{"compound": "Rh2Cu3", "space_group": "I4/mmm", "system": "at 8 GPa", "method": "PET-OMat-S (machine-learned potential)", "cell volume per atom [Å3/atom]": 12.3}
{"compound": "Sc3GeSe2", "space_group": "#71", "system": "uniaxial [100] strain of -1.5%", "method": "DFT-PBEsol", "remark": "without LO-TO splitting", "maximum zone-center phonon frequency (no LO-TO splitting) [cm^-1]": 267}
{"compound": "CaAg2In", "space_group": "P4/mmm", "method": "DFT-HSE06", "N(E) within ~0.2 eV of EF [states/eV per atom]": 0.366, "arithmetic mean of the Voigt and Reuss shear moduli [GPa]": 20.25, "Young's modulus (Voigt–Reuss–Hill average) [GPa]": 53.36, "C11 [GPa]": 78.25, "C12 [GPa]": 30.61, "C13 [GPa]": 39.58}
{"compound": "Mg2ZnO3", "space_group": "#156", "method": "rigid-ion Morse (force field)", "cell volume per atom [Å3/atom]": 11.9}
{"compound": "CTiV", "space_group": "#156", "system": "superlattice with 1/1 periodicity", "method": "DFT (LDA)", "remark": "doubtful: it includes the strain energy of another functional's geometry", "formation energy per atom [eV per atom]": -0.56}
{"compound": "In5AlAs6", "space_group": "Pmm2", "method": "PET-OMAD-S (machine-learned potential)", "lowest q = 0 optical phonon frequency ν_opt (minus sign if imaginary) [cm^-1]": 39.26, "lattice thermal conductivity at 300 K, averaged over x, y and z [W m⁻¹ K⁻¹]": 10.30, "isotopically pure lattice thermal conductivity κ_pure at 300 K, averaged over x, y and z [W m⁻¹ K⁻¹]": 10.32}
{"compound": "SiSn", "space_group": "#44", "system": "uniaxial [001] strain of -3%", "method": "DFT-r2SCAN", "unit-cell parameter a [Å]": 4.269, "cell length b [Å]": 7.438, "cell parameter along the c axis [Å]": 7.103, "mass density [g/cm³]": 4.323, "mean NN distance [Å]": 2.477, "minimum first-shell distance around Si [Å]": 2.366}
{"compound": "Ag2ZnSiSe2S2", "space_group": "#7", "method": "DFT-r2SCAN", "calculated electronic band gap [eV]": 1.45}
{"compound": "WPt3", "space_group": "I4/mmm", "system": "at 5 GPa", "method": "DFT-PBEsol", "remark": "without LO-TO splitting", "maximum zone-center phonon frequency (no LO-TO splitting) [cm^-1]": 190}
{"compound": "LaPtSb", "space_group": "I41md", "method": "HISS", "N(E) within ~0.2 eV of EF [states/eV per atom]": 0.371}
{"compound": "GeSn2", "space_group": "#156", "method": "DFT-PBEsol", "lowest q = 0 optical phonon frequency ν_opt (minus sign if imaginary) [cm^-1]": 24.62}
{"compound": "ScAlO3", "space_group": "R32", "method": "DFT-r2SCAN", "formation energy per atom [eV per atom]": -3.49}
{"compound": "Nb3Sc2Zn", "space_group": "#123", "system": "at the lattice parameters of Zr3Sc2Zn", "method": "DFT-PBEsol", "remark": "without LO-TO splitting", "maximum zone-center phonon frequency (no LO-TO splitting) [cm^-1]": 177}
{"compound": "GaAl6P7", "space_group": "#119", "method": "DFT-r2SCAN", "cell volume per atom [Å3/atom]": 20.5}
{"compound": "ScTaGa", "space_group": "#129", "method": "DFT-PBEsol", "remark": "doubtful", "N(E) within ~0.2 eV of EF [states/eV per atom]": 0.616}
{"compound": "Ta3Ti3Ge2Si", "space_group": "P-62m", "method": "DFT-PBEsol", "C33 [GPa]": 263.0, "C44 [GPa]": 116.4, "Hill-averaged Poisson ratio": 0.285, "longitudinal wave speed cL in a polycrystal [km/s]": 5.543, "polycrystalline transverse sound velocity [km/s]": 3.038, "θD from elastic constants [K]": 402.3}